r²SCAN predicts that intermetallic TiAu₃ [Pmmn, no. 59] has a density of 15.66 g/cm³, an energy above competing phases of 16 meV/atom, a cohesive energy of 4.06 eV/atom and a states at Fermi level of 0.33 per eV per atom. r²SCAN gives Hf3N2S [R-3m] a density of 12.28 g/cm³, a cohesive energy of 6.99 eV/atom and a states at Fermi level of 0.095 per eV per atom. r²SCAN gives Mg₂SnO₄ (magnesium orthostannate) [Cmmm, no. 65] a density of 4.73 g/cm³, an energy above competing phases of 124 meV/atom and a cohesive energy of 4.97 eV/atom. In the lab, Mg2SnO4 (spinel, Fd-3m) shows a density of 4.864 g/cm³ (X-ray density). r²SCAN predicts that SrBaNH [R3m, no. 160] has a density of 4.56 g/cm³, an energy above competing phases of 54 meV/atom and a cohesive energy of 3.41 eV/atom.